We ran transition-state theory on r2SCAN+rVV10 on the reaction OH* + CF3C2H4SH → C3H4F3S* + H2O on methylated amorphous SiO₂ with 2.8 Si-CH₃/nm² and 1.4 OH/nm² (model of SiOCH) (1.45 nm² slab cell, gas phase at 10 Pa) (remark: this method missed its lab check on sticking probabilities; one patch of a glass that a learned potential made; the slab may have a lower form) and found that its Arrhenius parameter E_a for the rate constant from the adsorbed state at 250 °C is 1.62 eV, its log10(A / s⁻¹) for the reaction from the adsorbed state at 250 °C is 11.7, its decadic logarithm of the rate coefficient in s⁻¹ for reaction out of the adsorbed state at 250 °C is -3.8, its log10(k_rev/s⁻¹) at 250 °C is 3.4 and its log10 of the reaction probability at 250 °C is -15.2. We ran LDA on r2SCAN geometries on the γ-line for a rigid shift of 1/3[1̄1̄23] on the (112̄2) plane of indium phosphide (InP) (space group P6₃mc) (d = 1.33 Å between the atomic planes on either side of the cut) (remark: not checked against measurements) and found that its unstable stacking-fault energy, also relaxed sideways is 1547 mJ/m². We ran LDA on Zn/Si co-substituted wurtzite GaN with cation-site fractions of 4.17% Zn and 4.17% Si (zero stress, one Ga₄₄Zn₂Si₂N₄₈ special quasirandom structure (SQS)) (remark: not checked against measurements) and found that its low-frequency dielectric constant for E ⊥ c, clamped cell is 9.80 and its κ_33 (static, fixed strain) is 10.78. When H at an interstitial site in amorphous In-Ga-Zn oxide (In:Ga:Zn = 4:2:3 at. ratio) is calculated with HSE06 (relaxed in HSE06) (remark: a learned potential made the glass; not checked against measurements; only 10 of 24 sites gave a value; a larger cell would probably lower r2SCAN's barrier at most sites), the σ(E_m,min) over sites, metal-bound H → OH, q = -1 is 0.46 eV. We ran r2SCAN on Na migration by the interstitial mechanism in diamond-cubic Ge (space group Fd-3m) (path: the lowest for long-range travel, charge +1) (remark: this method missed its lab check) and found that its lowest principal component of the activation elastic dipole tensor, transition state minus the orientation average of the ground state (positive if the crystal expands) is -3.7 eV, its middle eigenvalue of ΔP = P_saddle − ⟨P_ground state⟩, with ⟨ ⟩ the average over orientations (positive for lattice expansion) is 5.0 eV and its max. principal value of the migration dipole tensor, transition state minus orientational average of the ground state (> 0 for expansion) is 5.0 eV. When F at an interstitial site in amorphous In-Ga-Zn oxide (In:Ga:Zn = 1:4:1 at. ratio) (fluoride site at q = -1, bond lengths F–Ga 1.94 Å and F–In 2.32 Å, E_F at the CBM, referenced to ½F₂) is calculated with HISS (remark: a learned potential made the glass; not checked against measurements; one site in one model), the formation energy in charge state -1 is -3.86 eV. When a Ga atom (bonded to 5 O; 3.92 Å from the defect) at an O vacancy (charge 0; the missing O was bonded to 2 In and 1 Zn; nearest metals In at 1.7 Å, Zn at 1.8 Å, In at 1.9 Å, In at 3.3 Å and Zn at 3.3 Å) in amorphous indium gallium zinc oxide with an atomic ratio of In:Ga:Zn = 3:1:1 is calculated with r2SCAN (remark: not checked against measurements; a learned potential made the glass; it may ionize in a larger cell; includes a lasting rearrangement of the glass; with the core hole its sign may differ), the initial-state chemical shift of the Ga 1s binding energy from its mean in the defect-free film is -0.10 eV and the change in the atom's initial-state Ga 1s binding energy on introducing the defect is -0.11 eV. When antipolar orthorhombic (Pbca) ZrO2 with Y on 6.25% of the cation sites and compensating vacancies on 1.56% of the O sites (clamped to the polar phase's (001) plane at +1% biaxial strain, in its own lowest orientation, one quasi-random Zr30Y2O63 cell) is calculated with r2SCAN (remark: not checked against measurements), the pseudocubic lattice parameter, shortest axis is 5.028 angstrom, the intermediate pseudocubic lattice constant is 5.138 angstrom and the longest pseudocubic lattice parameter is 5.349 angstrom. When the gas-phase dissociative ionization e⁻ + YOF → YF⁺ + O + 2 e⁻ is calculated with B2GP-PLYP-D3(BJ)//ωB97X-D3(BJ) (remark: not checked against measurements), the 0 K thermochemical threshold energy is 12.72 eV. When BaPtAs₂ (space group Cmcm) (after r2SCAN structural relaxation, unit cell with c < a < b) is calculated with HSE06 + Boltzmann transport with a constant relaxation time (remark: the same calculation in r2SCAN missed its lab check on Hall coefficients for a constant mean free path; so anisotropic that a polycrystal's value can lie far from the mean), the ordinary low-field Hall coefficient R_H for B ∥ a at 295 K (negative for electrons) is -3.28 ×10⁻¹⁰ m³/C, the weak-field ordinary Hall coefficient at 295 K with the magnetic field along the b axis is 1.30 ×10⁻¹⁰ m³/C, the weak-field ordinary Hall constant at 295 K for a c-axis field (positive if hole-like) is 7.78 ×10⁻¹⁰ m³/C and the ordinary ⟨R_H⟩ (295 K, B → 0, orientation average) is 1.93 ×10⁻¹⁰ m³/C. We ran transition-state theory on r2SCAN+rVV10 on the reaction [C6H6N]* + Ru(tmm)(CO)3 → [C6H6N]Ru(tmm)(CO)2* + CO (Ru(tmm)(CO)3 = tricarbonyl(trimethylenemethane)ruthenium) at a full inhibitor layer of aniline (bound by aniline → C6H6N* + H*; 4.5 per nm²), less one molecule per cell, on bare (001) face of TiSi₂ in the C54 structure (Strukturbericht notation) (1.57 nm² slab cell, gas phase at 10 Pa) (remark: not checked against measurements; from a constrained structure, not a true saddle; the final products' energy is unknown; the slab has a lower form; with estimated vibrations) and found that its log10(r_net / s⁻¹) per site at 150 °C, competing reactions neglected is -33.7, its log10(r_net / s⁻¹) per site at 250 °C, competing reactions neglected is -27.7 and its log10(r_net / s⁻¹) per site at 350 °C, competing reactions neglected is -23.6. We ran r2SCAN on an O atom (neighbours Ga at 1.92 Å (which has 4 O), Zn at 1.97 Å (4 O), In at 2.13 Å (5 O), Zn at 2.25 Å (5 O); 2.48 Å from the defect) at an O vacancy (charge 0; the missing O was bonded to 3 In and 1 Ga; nearest metals Ga at 1.8 Å, In at 2.0 Å, In at 2.3 Å, In at 2.6 Å and Ga at 3.6 Å) in a-InGaZnO₄ (remark: such values missed their lab check; a learned potential made the glass; it may ionize in a larger cell) and found that its ¹⁷O NMR quadrupolar coupling parameter C_Q is 2.17 MHz and its asymmetry parameter η of the electric field gradient tensor is 0.50.